When an O atom (bonded to 2 In and 1 Ga; 3.44 Å from the defect) at an O vacancy holding two H (charge +2; as one H on metal and a hydroxyl; the missing O was bonded to 2 In and 1 Zn; nearest metals In at 2.0 Å, Zn at 2.5 Å, Zn at 2.8 Å, Zn at 3.7 Å and Ga at 4.0 Å) in a-InGaZnO4 at a low density of 4.75 g/cm³ is calculated with DFT (r2SCAN) (remark: such values missed their lab check; a learned potential made the glass; includes a lasting rearrangement of the glass), the nuclear quadrupole coupling constant C_Q of ¹⁷O is 5.96 MHz and the ηQ is 0.60.